HSE06+D3 run on LaH2Cl (R-3m), free-standing 2D crystal, layer count 2 finished: cleavage energy = 0.18 J/m²
PBEsol+DMFT run on CoPdSi (P4/nmm) finished: largest persistent d-electron local moment in the paramagnet = 0.221 μ_B, highest instantaneous on-site magnetic moment of the d electrons = 1.357 μ_B, effective mass enhancement = 1.413
DFT-PBEsol run on (311) L12 FePd3 surface, 5.8-Å-thick slab finished: magnetic moment = 1.07 Bohr magnetons per atom
DFT-PBEsol run on Au4Ag5In, (100) film, about 7 Å thick (on the ordered crystal's own axes) (remark: doubtful) finished: density of electronic states g(E) within roughly 0.2 eV on either side of the Fermi level = 0.230 states/eV per atom
HISS run on (001) ScSe2 surface (C2/m), 5.2-Å-thick slab finished: calculated smallest direct gap = 2.509 eV
TM run on ordered InAs0.5Sb0.5 (Pmc21), O_{i}^{0} defect, vs. pure elements, 32 atoms/cell (remark: doubtful: it includes the strain energy of another functional's geometry) finished: formation energy = -1.37 eV
DFT-PBEsol run on Mn2Co3Ge (Cmmm) finished: formation energy = -0.14 eV/atom
HISS run on Ca3Ta3WN7Cl (Cm), middle one of the dopant pairs (remark: doubtful: it includes the strain energy of another functional's geometry) finished: pair interaction energy (negative = attractive) = -4.251 eV